DFT results

SevenNet-l3i5 (machine-learned potential) run on Te2SiO6 (P21/c) finished: E_f = -1.55 eV atom⁻¹
DFT-PBEsol run on Zn5Se2Te3 (I-4m2) finished: E_f = -0.49 eV atom⁻¹
PET-OMat-S (machine-learned potential) run on titanium monosulfide (F-43m) finished: E_f = -0.97 eV atom⁻¹ [measured: TiS (P63/mmc): formation enthalpy -282.1 kJ/mol, or -1.462 eV/atom (298.15 K)]
SevenNet-l3i5 (machine-learned potential) run on Ni2CoSi (Fm-3m) finished: E_f = -0.29 eV atom⁻¹
r²SCAN+D3(BJ) run on PbZnCu2S4 (Pmn21) (remark: doubtful: it includes the strain energy of another functional's geometry) finished: E_f = -0.52 eV atom⁻¹
MACE-MPA-0 (machine-learned potential) run on YScLa2O6 (P21/c) finished: E_f = -3.65 eV atom⁻¹
DFT-r2SCAN run on spinel magnesium cobaltite, initial structure: Fd-3m finished: E_f = -1.85 eV atom⁻¹
PBE+D3(BJ) run on ReMo2NbS8 (P3m1) finished: E_f = -0.90 eV atom⁻¹
DFT (LDA) run on CuInO (C2/c) (remark: doubtful: it includes the strain energy of another functional's geometry) finished: E_f = -0.54 eV atom⁻¹
PW91 run on WNb6C2N5 (P3m1) (remark: doubtful: it includes the strain energy of another functional's geometry) finished: E_f = -0.98 eV atom⁻¹
DFT-PBE run on HfZrO4 (P-4m2) (remark: doubtful: it includes the strain energy of another functional's geometry) finished: E_f = -3.40 eV atom⁻¹
DFT-PBE run on Li4H3O3Cl (P21/m) finished: E_f = -1.64 eV atom⁻¹
DFT-PBE run on TiHfN2 (Pmmn) finished: E_f = -1.65 eV atom⁻¹
DFT-r2SCAN run on Nb5CN4 (R-3m) finished: E_f = -1.04 eV atom⁻¹
DFT (LDA) run on Cd2MgS3 (P3m1) finished: E_f = -0.97 eV atom⁻¹
MACE-MPA-0 (machine-learned potential) run on Y2GdN3 (P-3m1) finished: E_f = -1.71 eV atom⁻¹
DFT-PBE run on Zn2Fe9Sm (P63/mmc) finished: E_f = 0.08 eV atom⁻¹
DFT-r2SCAN run on Sn2ZnMgO6 (R3) (remark: doubtful: it includes the strain energy of another functional's geometry) finished: E_f = -2.05 eV atom⁻¹
SevenNet-0 (machine-learned potential) run on SnHfSr2O6 (I4/m) finished: E_f = -2.85 eV atom⁻¹
DFT-PBEsol run on InTaO2 (P-6m2) finished: E_f = -1.91 eV atom⁻¹
DFT (LDA) run on Cd2SeTe (P3m1) finished: E_f = -0.43 eV atom⁻¹
r²SCAN+rVV10 run on Sn2MoTe6 (C2/m) (remark: doubtful: it includes the strain energy of another functional's geometry) finished: E_f = -0.11 eV atom⁻¹
PET-OMat-S (machine-learned potential) run on InAu (P4/mmm), initial space group Cmmm finished: E_f = -0.13 eV atom⁻¹ [measured: InAu (phase not stated): formation enthalpy -10.8 kcal/mol (298.15 K)]
DFT-r2SCAN run on 6H-zinc sulphide, initialized in form 2 of P63mc finished: E_f = -0.98 eV atom⁻¹ [measured: ZnS (sphalerite, F-43m): formation enthalpy -205.98 kJ/mol, or -1.0674 eV/atom (298.15 K)]
DFT (LDA) run on Rb3NaH4 (Pmmm) finished: E_f = -0.33 eV atom⁻¹
PW91 run on C14 FeBe2 (remark: doubtful: it includes the strain energy of another functional's geometry) finished: E_f = -0.27 eV atom⁻¹
AM05 run on Ta2TiZrSi4 (Pmm2) (remark: doubtful: it includes the strain energy of another functional's geometry) finished: E_f = -0.48 eV atom⁻¹
rVV10 run on Ga3B5N6P2 (P3m1) finished: E_f = 0.15 eV atom⁻¹
PBE+U run on Ni2Na2B2O7 (Cc) finished: E_f = -1.90 eV atom⁻¹
PET-OMat-S (machine-learned potential) run on Al4TeSe2S (Cm) finished: E_f = -0.41 eV atom⁻¹
DFT-PBE run on Sn6Ni3Co3Mg (Cmm2) (remark: doubtful: it includes the strain energy of another functional's geometry) finished: E_f = 0.05 eV atom⁻¹
DFT (LDA) run on GeSiC2 (R3m) (remark: doubtful: it includes the strain energy of another functional's geometry) finished: E_f = 0.07 eV atom⁻¹